Relaxed structures from a DFT study of these cases:
- the etch step (*Si)3SiBr + F(g) → Si-F-Si, with the radical bridging the two atoms whose bond has parted (F• breaking the Si-Si back bond) on Si(111), with one Br on each top Si atom
- the etch step F(g) → F (on the site's own Si), with none of the surface's bonds parted (the first reaction of F• near the Si-Si back bond of (*Si)3SiBr) on Si(111), with one Br on each top Si atom

They can include metastable forms and reference structures, such as a clean host or a free molecule. Learned potentials proposed many of the starting structures, and made any amorphous part.

A slab (Br9FH9Si54, net moment 1 μB), relaxed in r2SCAN+rVV10 with the first 27 atoms held:
73
Lattice="11.531 0 0 -5.7655 9.9861 0 0 0 27.5" pbc="T T F"
H 1.922 1.11 6
H 5.765 1.11 6
H 9.609 1.11 6
H 0 4.438 6
H 3.844 4.438 6
H 7.687 4.438 6
H -1.922 7.767 6
H 1.922 7.767 6
H 5.766 7.767 6
Si 1.922 1.11 7.496
Si 5.765 1.11 7.496
Si 9.609 1.11 7.496
Si 0 4.438 7.496
Si 3.844 4.438 7.496
Si 7.687 4.438 7.496
Si -1.922 7.767 7.496
Si 1.922 7.767 7.496
Si 5.766 7.767 7.496
Si 0 0 8.28
Si 3.844 0 8.28
Si 7.687 0 8.28
Si -1.922 3.329 8.28
Si 1.922 3.329 8.28
Si 5.766 3.329 8.28
Si -3.844 6.657 8.28
Si 0 6.657 8.28
Si 3.844 6.657 8.28
Si 3.844 0 10.628
Si 7.687 0 10.63
Si 1.923 3.328 10.628
Si 5.766 3.329 10.628
Si 9.608 3.328 10.629
Si -3.845 6.658 10.631
Si 0 6.659 10.629
Si 3.844 6.659 10.629
Si 5.765 9.985 10.629
Si 0 2.22 11.412
Si 3.845 2.218 11.414
Si 7.687 2.219 11.417
Si -1.919 5.546 11.417
Si 1.921 5.548 11.412
Si 5.766 5.547 11.417
Si -3.843 8.876 11.417
Si 0 8.877 11.417
Si 3.844 8.877 11.419
Si 0.005 2.203 13.767
Si 3.846 2.218 13.766
Si 7.69 2.214 13.773
Si -1.923 5.548 13.781
Si 5.77 5.548 13.772
Si 1.939 5.552 13.767
Si -3.842 8.873 13.772
Si 0.005 8.877 13.773
Si 3.847 8.875 13.776
Si 1.93 1.105 14.543
Si 5.765 1.11 14.543
Si 9.61 1.107 14.547
Si 0.023 4.425 14.521
Si 3.852 4.433 14.543
Si 7.688 4.432 14.544
Si -1.916 7.77 14.544
Si 1.925 7.767 14.547
Si 5.769 7.765 14.546
Br 5.749 1.119 16.765
Br 9.609 1.124 16.769
Br 1.88 1.178 16.754
Br 3.763 4.44 16.754
Br 7.662 4.445 16.768
Br -0.14 4.519 16.783
Br -1.94 7.786 16.768
Br 1.909 7.76 16.769
Br 5.757 7.772 16.768
F 1.095 3.806 18.417

A slab (Br9FH9Si54), relaxed in r2SCAN+rVV10 with the first 27 atoms held:
73
Lattice="11.531 0 0 -5.7655 9.9861 0 0 0 22.5" pbc="T T F"
H 1.922 1.11 6
H 5.765 1.11 6
H 9.609 1.11 6
H 0 4.438 6
H 3.844 4.438 6
H 7.687 4.438 6
H -1.922 7.767 6
H 1.922 7.767 6
H 5.766 7.767 6
Si 1.922 1.11 7.496
Si 5.765 1.11 7.496
Si 9.609 1.11 7.496
Si 0 4.438 7.496
Si 3.844 4.438 7.496
Si 7.687 4.438 7.496
Si -1.922 7.767 7.496
Si 1.922 7.767 7.496
Si 5.766 7.767 7.496
Si 0 0 8.28
Si 3.844 0 8.28
Si 7.687 0 8.28
Si -1.922 3.329 8.28
Si 1.922 3.329 8.28
Si 5.766 3.329 8.28
Si -3.844 6.657 8.28
Si 0 6.657 8.28
Si 3.844 6.657 8.28
Si 7.693 0.001 10.625
Si -1.918 3.33 10.626
Si 1.909 3.341 10.63
Si 5.79 3.341 10.63
Si -3.839 6.649 10.629
Si 0.005 6.648 10.631
Si 3.851 6.668 10.63
Si -5.762 9.985 10.623
Si -1.913 9.973 10.622
Si 3.857 2.231 11.337
Si 0.006 2.214 11.397
Si 7.706 2.215 11.396
Si -1.91 5.537 11.412
Si 1.946 5.55 11.415
Si 5.767 5.552 11.416
Si -3.833 8.867 11.379
Si 0.018 8.863 11.379
Si 3.856 8.882 11.396
Si 3.863 1.769 13.609
Si 0.018 2.205 13.745
Si 7.699 2.208 13.743
Si -3.817 8.794 13.721
Si 0.016 8.79 13.719
Si 3.859 8.885 13.745
Si -1.9 5.503 13.768
Si 1.891 5.579 13.776
Si 5.834 5.578 13.773
Si 1.873 0.987 14.499
Si 5.859 0.98 14.492
Si 9.625 1.109 14.516
Si -1.896 7.713 14.529
Si 1.945 7.791 14.519
Si 5.786 7.791 14.519
Si 0.026 4.404 14.557
Si 7.711 4.407 14.553
F 3.87 3.212 14.676
Si 3.865 4.932 14.802
Br 9.639 1.148 16.746
Br 2.019 1.199 16.71
Br 5.733 1.192 16.704
Br 1.877 7.916 16.743
Br 5.872 7.919 16.742
Br 0.05 4.45 16.783
Br 7.704 4.449 16.78
Br -1.887 7.778 16.755
Br 3.877 4.937 16.996
